1. Zn3SSe2 (Cc), I substituting for S, 1 in 6: DFT-r2SCAN (remark: doubtful) ΔE_sub 2.82 eV
2. Ca6MoO8 (I4/mmm), substitutional Cu impurity at the Ca site (Cu_{Ca}), site fraction 1/12: DFT-PBEsol ΔE_sub 4.73 eV
3. TaNbCN (P3m1), substitutional Sb impurity at the Ta site (Sb_{Ta}) (next to 6 C), site fraction 1/12: r2SCAN+rVV10 ΔE_sub 7.43 eV
4. thortveitite-type indium germanate (C2/m), substitutional Ru impurity at the In site (Ru_{In}), site fraction 1/6: DFT-HSE06 ΔE_sub 2.70 eV
5. Pd3Cu7 (P-1), substitutional Ni impurity at the Pd site (Ni_{Pd}) (next to 12 Cu), site fraction 1/9: r2SCAN+rVV10 (remark: doubtful: it includes the strain energy of another functional's geometry) ΔE_sub 0.66 eV
6. Te2Br (Pnma), Cl substituting for Br (site 2 of 2), 1 in 16: BEEF-vdW ΔE_sub -0.17 eV
7. germanium disulfide (I-42d), substitutional Rh impurity at the Ge site (Rh_{Ge}), site fraction 1/10: DFT-PBEsol ΔE_sub 2.02 eV
8. ordered ScOCl0.5Br0.5, substitutional Se impurity at the Br site (Se_{Br}) in a sheet, site fraction 1/4: r2SCAN+D3(BJ) (remark: doubtful: it includes the strain energy of another functional's geometry) ΔE_sub 2.69 eV
9. Nb6IrNi (Pm-3), substitutional Ag impurity at the Ir site (Ag_{Ir}), site fraction 1/4: DFT-r2SCAN ΔE_sub 3.00 eV
10. InGeGaTe3 (P3m1), substitutional Si impurity at the Ga site (Si_{Ga}), site fraction 1/4: DFT-r2SCAN (remark: doubtful) ΔE_sub 0.95 eV
11. Cs4AuHCl2 (P2/m), substitutional O impurity at the Cl site (O_{Cl}) (site 1 of 2), site fraction 1/8: DFT-HSE06 ΔE_sub 3.13 eV
12. GST124 (R3m), substitutional Ti impurity at the Ge site (Ti_{Ge}), site fraction 1/7: DFT-PBEsol (remark: doubtful: it includes the strain energy of another functional's geometry) ΔE_sub -0.15 eV
13. BaCu3InS4 (Ama2), substitutional Zn impurity at the In site (Zn_{In}), site fraction 1/4: PET-MAD-S 1.6 (machine-learned potential) ΔE_sub -0.23 eV
14. CaCo3Ga2 (P6/mmm), substitutional Sr impurity at the Ca site (Sr_{Ca}), site fraction 1/6: PET-OMat-S (machine-learned potential) ΔE_sub 0.52 eV
15. wakefieldite (yttrium orthovanadate), substitutional Br impurity at the O site (Br_{O}), site fraction 1/24: DFT-PBEsol ΔE_sub 4.56 eV
16. Y4AsSe3 (I4/mmm), P substituting for Se (site 1 of 2), 1 in 12: DFT-PBEsol ΔE_sub 0.09 eV
17. antiperovskite Sr3SnO (Pm-3m), substitutional F impurity at the O site (F_{O}), site fraction 1/7: r2SCAN+D3(BJ)-ATM ΔE_sub 0.69 eV
18. ordered In0.5Ga0.5As0.75Sb0.25 (Fmm2), substitutional Ge impurity at the Sb site (Ge_{Sb}), site fraction 1/4: r2SCAN+rVV10 ΔE_sub 0.82 eV
19. NbIr (Pmma), substitutional Ti impurity at the Ir site (Ti_{Ir}) (site 1 of 2), site fraction 1/12: AM05 (remark: doubtful: it includes the strain energy of another functional's geometry) ΔE_sub 1.28 eV
20. Zr5AgSn3 (P63/mcm), substitutional Au impurity at the Ag site (Au_{Ag}), site fraction 1/4: DFT-HSE06 (remark: doubtful: it includes the strain energy of another functional's geometry) ΔE_sub -0.84 eV
21. Au6Si (P4/mmm), substitutional Cu impurity at the Au site (Cu_{Au}) (site 2 of 3), site fraction 1/24: DFT-PBEsol ΔE_sub -0.01 eV
22. In3Au4Sb3Bi2 (Cm), substitutional Sn impurity at the Bi site (Sn_{Bi}) (next to 4 Au and 6 Sb), site fraction 1/6: DFT-PBEsol ΔE_sub -0.09 eV
23. LiNbO3-type ZnTiO3 (R3c), Bi substituting for Ti, 1 in 8: SCAN+rVV10 (remark: doubtful: it includes the strain energy of another functional's geometry) ΔE_sub 8.40 eV
24. Mg3CdTe4 (P-4m2), Se substituting for Te (next to 2 Cd and 2 Mg), 1 in 16: r2SCAN+D3(BJ) ΔE_sub -0.55 eV
25. Cu4TiTe4 (I-42m), substitutional Bi impurity at the Te site (Bi_{Te}), site fraction 1/16: DFT-HSE06 (remark: doubtful: it includes the strain energy of another functional's geometry) ΔE_sub 1.99 eV
26. Ge2ZrF8 (C2/m), substitutional Cl impurity at the F site (Cl_{F}) (site 3 of 3), site fraction 1/32: rVV10 (remark: doubtful: the cells may differ in a second way, such as a distortion that only some of them made, so their differences needn't come from the stated change) ΔE_sub 2.32 eV
27. Fe5Al8 (I-43m), substitutional As impurity at the Al site (As_{Al}) (12-fold site), site fraction 1/16: BEEF-vdW (remark: doubtful: it includes the strain energy of another functional's geometry) ΔE_sub 1.20 eV
28. SnW2MoS8 (Pmm2), substitutional In impurity at the W site (In_{W}) (site 1 of 2), site fraction 1/4: r2SCAN+D3(BJ)-ATM ΔE_sub 3.71 eV
29. BaAu4In6 (P-6m2), substitutional Pb impurity at the In site (Pb_{In}) (11-fold site), site fraction 1/18: vdW-DF2 (remark: doubtful: it includes the strain energy of another functional's geometry) ΔE_sub -0.03 eV
30. Y2C3N6 (C2/m), Ru substituting for Y, 1 in 6: DFT-r2SCAN ΔE_sub 8.48 eV
31. Au5Ag4 (I4/mmm), Ga substituting for Au (next to 4 Ag and 8 Au), 1 in 15: DFT-HSE06 (remark: doubtful: it includes the strain energy of another functional's geometry) ΔE_sub -0.14 eV
32. Yb2CN2O2 (P-3m1), substitutional Si impurity at the C site (Si_{C}), site fraction 1/4: SevenNet-l3i5 (machine-learned potential) ΔE_sub 2.43 eV